GGA-PBEsol run on Sc2Ag2C (R-3m, #166) finished: electronic DOS in a window of about ±0.2 eV centered on the Fermi energy = 0.470 states/eV per atom, Hill shear modulus = 38.52 GPa, E_Hill = 101.9 GPa, c11 = 147.1 GPa, c12 = 68.11 GPa, c13 = 66.93 GPa
LDA run on TiPt2Zn2 (C2/m), (001) surface, 4.4 Å film finished: electronic DOS in a window of about ±0.2 eV centered on the Fermi energy = 0.663 states/eV per atom
r2SCAN+SOC run on Hf4MoPd (P4/mmm, #123) finished: electronic DOS in a window of about ±0.2 eV centered on the Fermi energy = 1.204 states/eV per atom
HSE12s run on Co4CuAl5 (P4/mmm, #123) finished: electronic DOS in a window of about ±0.2 eV centered on the Fermi energy = 0.209 states/eV per atom
TM run on Zr3MoC2N2 (010) (Cm, #8), 8.0 Å thick film finished: electronic DOS in a window of about ±0.2 eV centered on the Fermi energy = 0.432 states/eV per atom
HSE run on Ni2Si (dinickel silicide) (P4/nmm, #129), (100) face, 5.1 Å thick film finished: electronic DOS in a window of about ±0.2 eV centered on the Fermi energy = 0.177 states/eV per atom
r²SCAN run on AgIn (100) (P21/m, #11), 6.5 Å thick film (remark: doubtful) finished: electronic DOS in a window of about ±0.2 eV centered on the Fermi energy = 0.514 states/eV per atom
HSE run on Ta2WGe6 (C222), (001) surface, 20.1 Å film finished: electronic DOS in a window of about ±0.2 eV centered on the Fermi energy = 0.381 states/eV per atom
HSE run on CaNbRh2, (110) thin film, ~9 Å thick, indexed on the ordered crystal's axes finished: electronic DOS in a window of about ±0.2 eV centered on the Fermi energy = 0.550 states/eV per atom
TM run on SrMgPt2Sn (100) (I-4m2, #119), 4.3 Å thick film (remark: doubtful) finished: electronic DOS in a window of about ±0.2 eV centered on the Fermi energy = 0.717 states/eV per atom
HISS+SOC run on MgAuZn2 (100) (I4/mmm, #139), 4.0 Å thick film (remark: doubtful) finished: electronic DOS in a window of about ±0.2 eV centered on the Fermi energy = 0.276 states/eV per atom
BEEF-vdW run on Sc5Pd4Zn (P4/mmm) finished: electronic DOS in a window of about ±0.2 eV centered on the Fermi energy = 0.784 states/eV per atom
r²SCAN run on SrLa3Zn2 (P4/mmm), (101) surface, 7.2 Å film (remark: doubtful) finished: electronic DOS in a window of about ±0.2 eV centered on the Fermi energy = 1.334 states/eV per atom
LDA run on YbZnPb (10-10) (P63mc, #186), 12.2 Å thick film (remark: doubtful) finished: electronic DOS in a window of about ±0.2 eV centered on the Fermi energy = 0.438 states/eV per atom
r2SCAN+SOC run on YCu2As2 (11-20) (P-3m1, #164), 8.1 Å thick film finished: electronic DOS in a window of about ±0.2 eV centered on the Fermi energy = 0.467 states/eV per atom
HSE run on Fe2Pt3 (Fdd2, #43) finished: electronic DOS in a window of about ±0.2 eV centered on the Fermi energy = 0.335 states/eV per atom, spin polarisation in the vicinity of the Fermi level = -26.23 %, highest spin moment of any atom = 3.602 μB
HSE run on MnRu2As (Fm-3m, #225) finished: electronic DOS in a window of about ±0.2 eV centered on the Fermi energy = 0.397 states/eV per atom, spin polarisation in the vicinity of the Fermi level = 85.61 %, highest spin moment of any atom = 3.963 μB
GGA-PBEsol run on Li2PtAl (110) (F-43m, #216), 12.7 Å thick film finished: electronic DOS in a window of about ±0.2 eV centered on the Fermi energy = 0.380 states/eV per atom
LDA run on Ta2Ru3 (I4/mmm) finished: electronic DOS in a window of about ±0.2 eV centered on the Fermi energy = 0.723 states/eV per atom
r²SCAN run on ZrIrPtZn (100) (I-4m2, #119), 8.2 Å thick film finished: electronic DOS in a window of about ±0.2 eV centered on the Fermi energy = 0.588 states/eV per atom
GGA-PBEsol run on RuIr2Co2 (10-10) (P-3m1, #164), 9.2 Å thick film finished: electronic DOS in a window of about ±0.2 eV centered on the Fermi energy = 1.228 states/eV per atom, spin polarisation in the vicinity of the Fermi level = -19.06 %, highest spin moment of any atom = 1.871 μB
GGA-PBEsol run on Co2PtNiAl2 (P4mm, #99) finished: electronic DOS in a window of about ±0.2 eV centered on the Fermi energy = 0.830 states/eV per atom, spin polarisation in the vicinity of the Fermi level = -40.76 %, Hill shear modulus = 94.45 GPa, E_Hill = 245.6 GPa, c11 = 296.7 GPa, c12 = 139.8 GPa
r²SCAN run on ordered Sn0.25Ge0.75 (11-20) (R-3, #148), 10.3 Å thick film finished: electronic DOS in a window of about ±0.2 eV centered on the Fermi energy = 0.307 states/eV per atom
r2SCAN+SOC run on WIr8 (I4/mmm), (001) surface, 7.7 Å film finished: electronic DOS in a window of about ±0.2 eV centered on the Fermi energy = 1.139 states/eV per atom
HSE run on Rh3In4 (R-3m), (0001) surface, 7.2 Å film finished: electronic DOS in a window of about ±0.2 eV centered on the Fermi energy = 0.496 states/eV per atom
HSE run on TaNbPd (P4/nmm, #129) finished: electronic DOS in a window of about ±0.2 eV centered on the Fermi energy = 0.615 states/eV per atom
r²SCAN run on Ag7Al3 (Pmm2, #25) (remark: doubtful) finished: electronic DOS in a window of about ±0.2 eV centered on the Fermi energy = 0.264 states/eV per atom
r²SCAN run on Pt2GeSn (Pmmn), (100) surface, 6.0 Å film finished: electronic DOS in a window of about ±0.2 eV centered on the Fermi energy = 0.346 states/eV per atom
HSE run on Sc4Pd2Al (R-3m, #166) finished: electronic DOS in a window of about ±0.2 eV centered on the Fermi energy = 0.571 states/eV per atom
SCAN+rVV10 run on SrPtAl2Si (100) (I4mm, #107), 10.5 Å thick film (remark: doubtful) finished: electronic DOS in a window of about ±0.2 eV centered on the Fermi energy = 0.370 states/eV per atom
r2SCAN+rVV10 run on Si3C (001) (Cmcm, #63), 8.3 Å thick film finished: electronic DOS in a window of about ±0.2 eV centered on the Fermi energy = 0.445 states/eV per atom
HISS run on BaRh2GaAs (100) (I4mm, #107), 6.3 Å thick film finished: electronic DOS in a window of about ±0.2 eV centered on the Fermi energy = 0.557 states/eV per atom